DFT results

| compound | symmetry | system | functional | remark | result |
|---|---|---|---|---|---|
| HgZn2SeTe2 | P3m1 | neutral Hg-on-Te antisite (next to 4 Zn), 24-atom cell, from the pure elements | DFT-PBE | doubtful: it includes the strain energy of another functional's geometry | E$_{form}$ 2.3 eV |
| lautite (CuAsS) | Pnma | (001) surface plane, 5.5 Å film | DFT-PBEsol | - | E$_{surf}$ 1.0 J m-2 |
| Mo5As4 | I4/m | (110) surface, 20.3 Å film | DFT-PBEsol | - | density of states N(E) averaged over approximately E$_F$ ± 0.2 eV 0.524 states/eV per atom |
| GeSiO4 | P21/c | (010) surface, 8.6 Å film | HSE06@PBE | - | EA 5.0 eV |
| monoclinic AgCuF$_4$ | P2$_1$/c | (001) surface plane, 8.0 Å film | DFT (LDA) | - | E$_{surf}$ 0.3 J m-2 |
| cubic CrFeCoZn | F$\bar{4}$3m | (110) surface plane, 8.2 Å film | DFT-PBEsol | doubtful | vacuum work function 4.7 eV |
| tetragonal SrCaPBr | P4/mmm | (110) surface plane, 12.3 Å film | PBEsol+D3(BJ) | - | VBM depth below vacuum 3.3 eV |
| tetragonal NdOI | P4/nmm | nanosheet, 1 layer | PBE+D3(BJ) | - | highest spin moment of any atom 2.872 μB |
| tetragonal BaCaW$_2$O$_8$ | I$\bar{4}$ | - | optB86b-vdW | doubtful | electron effective mass 2.11 mₑ |
| 1T-PtSe2 | P-3m1 | - | PBE+D3(BJ) | - | density of states N(E) averaged over approximately E$_F$ ± 0.2 eV 0.239 states/eV per atom; Fermi-surface average of v$_F$ 4.688 10⁵ m/s |
| InAs (indium monoarsenide) | - | neutral native arsenic interstitial (As$_\text{i}$), 32-atom cell | DFT-PBEsol | doubtful: the moment doesn't fit the electron count, so bands are partly filled on this k-mesh | M$_{tot}$ per cell 0.852 μB; highest spin moment of any atom 0.122 μB |
| tetragonal SrAl$_4$ | I4/mmm | zirconium substitutional on strontium (Zr$_\text{Sr}$), 1 in 5 | SCAN | doubtful: it includes the strain energy of another functional's geometry | ΔE$_{sub}$ 2.0 eV |